Calculated properties

DFT (r2SCAN) run on perovskite sodium zinc fluoride finished: single-axis rms displacement u_rms (Na, 0 K) = 0.069 Å, single-axis rms displacement u_rms (Zn, 0 K) = 0.042 Å, single-axis rms displacement u_rms (F, 0 K) = 0.066 Å
DFT (r2SCAN) run on CaAsP in C2 finished: single-axis rms displacement u_rms (Ca, 0 K) = 0.054 Å, single-axis rms displacement u_rms (As, 0 K) = 0.043 Å, single-axis rms displacement u_rms (P, 0 K) = 0.052 Å
DFT (r2SCAN) run on Nb2CP MAX phase finished: single-axis rms displacement u_rms (Nb, 0 K) = 0.032 Å, single-axis rms displacement u_rms (C, 0 K) = 0.052 Å, single-axis rms displacement u_rms (P, 0 K) = 0.042 Å
DFT (r2SCAN) run on MnPdGe in P-62m finished: single-axis rms displacement u_rms (Mn, 0 K) = 0.049 Å, single-axis rms displacement u_rms (Pd, 0 K) = 0.042 Å, single-axis rms displacement u_rms (Ge, 0 K) = 0.043 Å
r2SCAN+rVV10 run on V2Te9 in C2/c finished: single-axis rms displacement u_rms (V, 0 K) = 0.044 Å, single-axis rms displacement u_rms (Te, 0 K) = 0.044 Å
r2SCAN+rVV10 run on potassium tetrathiophosphate in Pnma finished: single-axis rms displacement u_rms (K, 0 K) = 0.068 Å, single-axis rms displacement u_rms (P, 0 K) = 0.050 Å, single-axis rms displacement u_rms (S, 0 K) = 0.062 Å
DFT (r2SCAN) run on CaMnOSe in Cmc21 finished: single-axis rms displacement u_rms (Ca, 0 K) = 0.051 Å, single-axis rms displacement u_rms (Mn, 0 K) = 0.050 Å, single-axis rms displacement u_rms (O, 0 K) = 0.059 Å, single-axis rms displacement u_rms (Se, 0 K) = 0.044 Å
r2SCAN+U run on inverse spinel copper cobaltite in Imma finished: single-axis rms displacement u_rms (Cu, 0 K) = 0.035 Å, single-axis rms displacement u_rms (Co, 0 K) = 0.036 Å, single-axis rms displacement u_rms (O, 0 K) = 0.050 Å
DFT (r2SCAN) run on TaMnIrAl in F-43m finished: single-axis rms displacement u_rms (Ta, 0 K) = 0.026 Å, single-axis rms displacement u_rms (Mn, 0 K) = 0.036 Å, single-axis rms displacement u_rms (Ir, 0 K) = 0.025 Å, single-axis rms displacement u_rms (Al, 0 K) = 0.046 Å
DFT (r2SCAN) run on Gd3ScO6 in Cmc21 finished: single-axis rms displacement u_rms (Gd, 0 K) = 0.031 Å, single-axis rms displacement u_rms (Sc, 0 K) = 0.040 Å, single-axis rms displacement u_rms (O, 0 K) = 0.057 Å
DFT (r2SCAN) run on KZn4AsP2 in R-3m finished: single-axis rms displacement u_rms (K, 0 K) = 0.062 Å, single-axis rms displacement u_rms (Zn, 0 K) = 0.053 Å, single-axis rms displacement u_rms (As, 0 K) = 0.048 Å, single-axis rms displacement u_rms (P, 0 K) = 0.052 Å
DFT (r2SCAN) run on KScO2 in R-3m finished: single-axis rms displacement u_rms (K, 0 K) = 0.053 Å, single-axis rms displacement u_rms (Sc, 0 K) = 0.040 Å, single-axis rms displacement u_rms (O, 0 K) = 0.055 Å
r2SCAN+U run on Y2Co(SO4)2(TeO3)2 in P-1 finished: single-axis rms displacement u_rms (Y, 0 K) = 0.039 Å, single-axis rms displacement u_rms (Co, 0 K) = 0.042 Å, single-axis rms displacement u_rms (Te, 0 K) = 0.036 Å, single-axis rms displacement u_rms (S, 0 K) = 0.043 Å, single-axis rms displacement u_rms (O, 0 K) = 0.063 Å
r2SCAN+rVV10 run on BeIn2Se4 in I-42m finished: single-axis rms displacement u_rms (Be, 0 K) = 0.072 Å, single-axis rms displacement u_rms (In, 0 K) = 0.041 Å, single-axis rms displacement u_rms (Se, 0 K) = 0.045 Å
DFT (r2SCAN) run on MgBeO2 in Pna21 finished: single-axis rms displacement u_rms (Mg, 0 K) = 0.050 Å, single-axis rms displacement u_rms (Be, 0 K) = 0.058 Å, single-axis rms displacement u_rms (O, 0 K) = 0.051 Å
DFT (r2SCAN) run on BeSnN2 in I-42d finished: single-axis rms displacement u_rms (Be, 0 K) = 0.060 Å, single-axis rms displacement u_rms (Sn, 0 K) = 0.031 Å, single-axis rms displacement u_rms (N, 0 K) = 0.050 Å
DFT (r2SCAN) run on potassium erbium double sulfate in P21/c finished: single-axis rms displacement u_rms (K, 0 K) = 0.067 Å, single-axis rms displacement u_rms (Er, 0 K) = 0.032 Å, single-axis rms displacement u_rms (S, 0 K) = 0.041 Å, single-axis rms displacement u_rms (O, 0 K) = 0.062 Å
DFT (r2SCAN) run on NaGaH4 in Cmcm finished: single-axis rms displacement u_rms (Na, 0 K) = 0.082 Å, single-axis rms displacement u_rms (Ga, 0 K) = 0.057 Å, single-axis rms displacement u_rms (H, 0 K) = 0.172 Å
r2SCAN+U run on Ba2Mn(PO4)2 in P21/c finished: single-axis rms displacement u_rms (Ba, 0 K) = 0.040 Å, single-axis rms displacement u_rms (Mn, 0 K) = 0.046 Å, single-axis rms displacement u_rms (P, 0 K) = 0.043 Å, single-axis rms displacement u_rms (O, 0 K) = 0.065 Å
DFT (r2SCAN) run on Sc2SeO6 in P321 finished: single-axis rms displacement u_rms (Sc, 0 K) = 0.041 Å, single-axis rms displacement u_rms (Se, 0 K) = 0.032 Å, single-axis rms displacement u_rms (O, 0 K) = 0.054 Å
r2SCAN+rVV10 run on Nb3Te4 in P63/m finished: single-axis rms displacement u_rms (Nb, 0 K) = 0.036 Å, single-axis rms displacement u_rms (Te, 0 K) = 0.035 Å
r2SCAN+U run on NiGaAlO4 in Imma finished: single-axis rms displacement u_rms (Ni, 0 K) = 0.036 Å, single-axis rms displacement u_rms (Ga, 0 K) = 0.034 Å, single-axis rms displacement u_rms (Al, 0 K) = 0.042 Å, single-axis rms displacement u_rms (O, 0 K) = 0.049 Å
DFT (r2SCAN) run on delafossite copper indium oxide in R-3m finished: single-axis rms displacement u_rms (Cu, 0 K) = 0.050 Å, single-axis rms displacement u_rms (In, 0 K) = 0.034 Å, single-axis rms displacement u_rms (O, 0 K) = 0.053 Å
DFT (r2SCAN) run on ZnGaAlO4 in Imma finished: single-axis rms displacement u_rms (Zn, 0 K) = 0.039 Å, single-axis rms displacement u_rms (Ga, 0 K) = 0.035 Å, single-axis rms displacement u_rms (Al, 0 K) = 0.042 Å, single-axis rms displacement u_rms (O, 0 K) = 0.049 Å
DFT (r2SCAN) run on ZnC4O4·2H2O in C2/c finished: single-axis rms displacement u_rms (Zn, 0 K) = 0.049 Å, single-axis rms displacement u_rms (H, 0 K) = 0.142 Å, single-axis rms displacement u_rms (C, 0 K) = 0.065 Å, single-axis rms displacement u_rms (O, 0 K) = 0.072 Å
DFT (r2SCAN) run on strontium metaphosphate in P21/c finished: single-axis rms displacement u_rms (Sr, 0 K) = 0.043 Å, single-axis rms displacement u_rms (P, 0 K) = 0.044 Å, single-axis rms displacement u_rms (O, 0 K) = 0.063 Å
DFT (r2SCAN) run on antiperovskite lithium oxybromide in Pm-3m finished: single-axis rms displacement u_rms (Li, 0 K) = 0.091 Å, single-axis rms displacement u_rms (O, 0 K) = 0.059 Å, single-axis rms displacement u_rms (Br, 0 K) = 0.046 Å
DFT (r2SCAN) run on Sc3CuO in Cmcm finished: single-axis rms displacement u_rms (Sc, 0 K) = 0.045 Å, single-axis rms displacement u_rms (Cu, 0 K) = 0.047 Å, single-axis rms displacement u_rms (O, 0 K) = 0.058 Å
DFT (r2SCAN) run on LiInF4 in Pbcn finished: single-axis rms displacement u_rms (Li, 0 K) = 0.085 Å, single-axis rms displacement u_rms (In, 0 K) = 0.035 Å, single-axis rms displacement u_rms (F, 0 K) = 0.063 Å
DFT (r2SCAN) run on LaCu2O4 in I41/a finished: single-axis rms displacement u_rms (La, 0 K) = 0.032 Å, single-axis rms displacement u_rms (Cu, 0 K) = 0.038 Å, single-axis rms displacement u_rms (O, 0 K) = 0.056 Å
r2SCAN+rVV10 run on scandium(III) selenide in R-3m finished: single-axis rms displacement u_rms (Sc, 0 K) = 0.048 Å, single-axis rms displacement u_rms (Se, 0 K) = 0.043 Å
r2SCAN+U+rVV10 run on C4H6Mn2O6 in P21/c finished: single-axis rms displacement u_rms (Mn, 0 K) = 0.048 Å, single-axis rms displacement u_rms (H, 0 K) = 0.153 Å, single-axis rms displacement u_rms (C, 0 K) = 0.065 Å, single-axis rms displacement u_rms (O, 0 K) = 0.066 Å